With rev-vdW-DF2, we obtain for a single Bi adatom on bare tetragonal W2N(001), of the β-Mo2N type (remark: the same calculation in r2SCAN+rVV10 missed its lab check on barriers; the surface is metastable, as it has a lower form) an Ea for hopping along the fast-diffusion direction of 1.504 eV.